Calculated properties

r2SCAN meta-GGA predicts that Ba<sub>3</sub>Al<sub>2</sub>F<sub>12</sub> (Pnnm) has a ⟨V<sub>Bader</sub>⟩(Ba) of 23.1 Å^3, a ⟨V<sub>Bader</sub>⟩(Al) of 3.0 Å^3 and a ⟨V<sub>Bader</sub>⟩(F) of 13.6 Å^3. r2SCAN meta-GGA predicts that Ga<sub>2</sub>SiSe (I-42d) has a ⟨V<sub>Bader</sub>⟩(Ga) of 18.8 Å^3, a ⟨V<sub>Bader</sub>⟩(Si) of 24.1 Å^3 and a ⟨V<sub>Bader</sub>⟩(Se) of 30.9 Å^3. r2SCAN+rVV10 gives RbMnAuS<sub>2</sub> (Cmme) a ⟨V<sub>Bader</sub>⟩(Rb) of 27.1 Å^3, a ⟨V<sub>Bader</sub>⟩(Mn) of 12.5 Å^3, a ⟨V<sub>Bader</sub>⟩(Au) of 24.3 Å^3 and a ⟨V<sub>Bader</sub>⟩(S) of 27.8 Å^3. r2SCAN meta-GGA gives BaCoS<sub>2</sub> (P-1) a ⟨V<sub>Bader</sub>⟩(Ba) of 26.0 Å^3, a ⟨V<sub>Bader</sub>⟩(Co) of 11.6 Å^3 and a ⟨V<sub>Bader</sub>⟩(S) of 27.4 Å^3. r2SCAN meta-GGA gives SrNiAs (P6<sub>3</sub>/mmc) a ⟨V<sub>Bader</sub>⟩(Sr) of 18.8 Å^3, a ⟨V<sub>Bader</sub>⟩(Ni) of 18.4 Å^3 and a ⟨V<sub>Bader</sub>⟩(As) of 27.4 Å^3. r2SCAN meta-GGA predicts that Ca5Ge3O11 (P-1) has a ⟨V<sub>Bader</sub>⟩(Ca) of 12.1 Å^3, a ⟨V<sub>Bader</sub>⟩(Ge) of 8.1 Å^3 and a ⟨V<sub>Bader</sub>⟩(O) of 15.9 Å^3. r2SCAN+rVV10 gives Na<sub>2</sub>CdGeS<sub>4</sub> (I-4) a ⟨V<sub>Bader</sub>⟩(Na) of 10.4 Å^3, a ⟨V<sub>Bader</sub>⟩(Cd) of 20.2 Å^3, a ⟨V<sub>Bader</sub>⟩(Ge) of 12.9 Å^3 and a ⟨V<sub>Bader</sub>⟩(S) of 34.9 Å^3. r2SCAN meta-GGA predicts that Ba<sub>2</sub>Au<sub>7</sub>Sb (P-4m2) has a ⟨V<sub>Bader</sub>⟩(Ba) of 25.9 Å^3, a ⟨V<sub>Bader</sub>⟩(Au) of 24.4 Å^3 and a ⟨V<sub>Bader</sub>⟩(Sb) of 25.5 Å^3. r2SCAN meta-GGA gives BiKO12P4 (P2_1, No. 4) a ⟨V<sub>Bader</sub>⟩(K) of 19.6 Å^3, a ⟨V<sub>Bader</sub>⟩(Bi) of 16.4 Å^3, a ⟨V<sub>Bader</sub>⟩(P) of 2.9 Å^3 and a ⟨V<sub>Bader</sub>⟩(O) of 16.3 Å^3. r2SCAN+U predicts that CsCrMoF<sub>6</sub> (C2/c) has a ⟨V<sub>Bader</sub>⟩(Cs) of 37.1 Å^3, a ⟨V<sub>Bader</sub>⟩(Cr) of 11.0 Å^3, a ⟨V<sub>Bader</sub>⟩(Mo) of 13.3 Å^3 and a ⟨V<sub>Bader</sub>⟩(F) of 16.5 Å^3. r2SCAN meta-GGA gives Y<sub>6</sub>Mg<sub>5</sub>Ga (Cmmm) a ⟨V<sub>Bader</sub>⟩(Y) of 22.4 Å^3, a ⟨V<sub>Bader</sub>⟩(Mg) of 29.4 Å^3 and a ⟨V<sub>Bader</sub>⟩(Ga) of 38.8 Å^3. r2SCAN+rVV10 gives Ba12Pd5Pt (C2/m) a ⟨V<sub>Bader</sub>⟩(Ba) of 45.7 Å^3, a ⟨V<sub>Bader</sub>⟩(Pd) of 42.9 Å^3 and a ⟨V<sub>Bader</sub>⟩(Pt) of 43.5 Å^3.